First-principles data

r²SCAN with spin-orbit coupling, by independent particles and with the shift to HSE06's gap run on Ag₂HgGeSe₂S₂ in C2, No. 5, gap: HSE06, wavelength: 589, thickness: 500 finished: spread of the absorption onset energy E_onset between polarisations (with SOC) = 0.24 eV, absorption coefficient α at λ = 589 nm (SOC included) = 10.07 per μm, maximum theoretical photovoltaic efficiency of a 500 nm thick absorber layer including spin-orbit coupling = 29.8 %, ε∞ (IPA+SOC) = 8.08